Simulation summary

formula	space group	system	functional	remark	Hall carrier concentration n_H at 295 K (from the magnitude of the mean R_H) [×10²² cm⁻³]	Hall mobility per nm of mean free path at 295 K [cm²/Vs]
La-Ru-Cd compound La₄RuCd	F4̄3m	geometry optimized at the r²SCAN level	r2SCAN with spin–orbit coupling + Boltzmann transport with a constant mean free path	the same calculation in r2SCAN missed its lab check	3.98	0.379
Nb₂AlC MAX phase	P6₃/mmc	geometry optimized at the r²SCAN level	PBEsol + Boltzmann transport with a constant mean free path	the same calculation in r2SCAN missed its lab check; so anisotropic that a polycrystal's value can lie far from the mean	3.55	1.32
C14 Laves phase KAu₂	-	geometry optimized at the r²SCAN level	r2SCAN + Boltzmann transport with a constant mean free path	this method missed its lab check	2.86	1.07
Hg	R3̄m	geometry optimized at the r²SCAN level	LAK + Boltzmann transport with a constant mean free path	the same calculation in r2SCAN missed its lab check; the lattice has imaginary phonons at 295 K in one or more functionals	7.95	0.563
Ca₂Pd₃Sb₄ (calcium palladium antimonide)	I4/mmm	geometry optimized at the r²SCAN level	PBEsol + Boltzmann transport with a constant mean free path	the same calculation in r2SCAN missed its lab check; may not be converged; so anisotropic that a polycrystal's value can lie far from the mean	2.94	1.08
CrB-type HfAl	-	crystal structure from r2SCAN, cell edges a, c, b in order of increasing length	HSE06 + Boltzmann transport with a constant mean free path	the same calculation in r2SCAN missed its lab check; so anisotropic that a polycrystal's value can lie far from the mean	1.15	4.23
rock-salt ZrN	Fm3̄m	geometry optimized at the r²SCAN level	LAK + Boltzmann transport with a constant mean free path	the same calculation in r2SCAN missed its lab check	5.03	1.85
PbNbS₂ (lead niobium sulfide)	P6₃/mmc	geometry optimized at the r²SCAN level	PBEsol + Boltzmann transport with a constant mean free path	the same calculation in r2SCAN missed its lab check; so anisotropic that a polycrystal's value can lie far from the mean	0.621	4.34
Hf2Ge	I4/mcm	r2SCAN structure	PBEsol + Boltzmann transport with a constant mean free path	the same calculation in r2SCAN missed its lab check; so anisotropic that a polycrystal's value can lie far from the mean	1.08	3.15
Pd-Be compound Pd₃Be	Cmcm	crystal structure from r2SCAN, cell edges a, c, b in order of increasing length	PBEsol + Boltzmann transport with a constant mean free path	the same calculation in r2SCAN missed its lab check	3.63	1.43
ScPtSi (scandium platinum silicide)	Pnma	r2SCAN cell and atomic positions, with c > a > b	r2SCAN with spin–orbit coupling + Boltzmann transport with a constant mean free path	the same calculation in r2SCAN missed its lab check; so anisotropic that a polycrystal's value can lie far from the mean	1.77	1.85
Sr-Zn compound SrZn₅	P6/mmm	geometry optimized at the r²SCAN level	HSE06 + Boltzmann transport with a constant mean free path	the same calculation in r2SCAN missed its lab check	5.02	1.01
ZrGeSb	P4/nmm	r2SCAN structure	LAK + Boltzmann transport with a constant mean free path	the same calculation in r2SCAN missed its lab check; so anisotropic that a polycrystal's value can lie far from the mean	1.74	1.93
Pt₃Bi₂S₂ (platinum bismuth sulfide)	I2₁3	geometry optimized at the r²SCAN level	LAK + Boltzmann transport with a constant mean free path	the same calculation in r2SCAN missed its lab check	4.63	0.373
Cu-Sn compound Cu₃Sn	P6₃/mmc	geometry optimized at the r²SCAN level	r2SCAN + Boltzmann transport with a constant mean free path	this method missed its lab check	3.87	1.63
La4MgIr	F-43m	r2SCAN structure	PBEsol + Boltzmann transport with a constant mean free path	the same calculation in r2SCAN missed its lab check	2.88	0.510